Calculated properties

NbCuO₃ (space group C2/m)
functional: DD-RSH-CAM with spin-orbit coupling
calculated DD-RSH-CAM direct–fundamental gap difference E_g,dir − E_g: 0.04 eV

HT-clinoenstatite MgSiO₃
functional: DD-RSH-CAM
calculated DD-RSH-CAM direct–fundamental gap difference E_g,dir − E_g: 0.15 eV

defect chalcopyrite Al₂CdTe₄
functional: DD-RSH-CAM with spin-orbit coupling
calculated DD-RSH-CAM direct–fundamental gap difference E_g,dir − E_g: 0.02 eV

TaAgCs₂Se₄ (space group Fddd)
functional: DD-RSH-CAM with spin-orbit coupling
calculated DD-RSH-CAM direct–fundamental gap difference E_g,dir − E_g: 0.14 eV

GeSi₂Se₆ (space group Ibam)
functional: DD-RSH-CAM with spin-orbit coupling
calculated DD-RSH-CAM direct–fundamental gap difference E_g,dir − E_g: 0.18 eV

SbAsS₃ (space group Pnma)
functional: DD-RSH-CAM with spin-orbit coupling
calculated DD-RSH-CAM direct–fundamental gap difference E_g,dir − E_g: 0.10 eV

Cs2Te2 (space group Pbam)
functional: DD-RSH-CAM with spin-orbit coupling
calculated DD-RSH-CAM direct–fundamental gap difference E_g,dir − E_g: 0.08 eV

baddeleyite-type NbON (space group P21/c)
functional: DD-RSH-CAM with spin-orbit coupling
calculated DD-RSH-CAM direct–fundamental gap difference E_g,dir − E_g: 0.14 eV

MgZnSeS (space group P3m1)
functional: DD-RSH-CAM with spin-orbit coupling
calculated DD-RSH-CAM direct–fundamental gap difference E_g,dir − E_g: 0.00 eV

LaCO (space group C2/m)
functional: DD-RSH-CAM with spin-orbit coupling
calculated DD-RSH-CAM direct–fundamental gap difference E_g,dir − E_g: 0.00 eV

InAsS₃ (space group Cmc2₁)
functional: DD-RSH-CAM with spin-orbit coupling
calculated DD-RSH-CAM direct–fundamental gap difference E_g,dir − E_g: 0.61 eV

Ca₂Ge₃O₈ (space group C2/m)
functional: DD-RSH-CAM with spin-orbit coupling
calculated DD-RSH-CAM direct–fundamental gap difference E_g,dir − E_g: 0.31 eV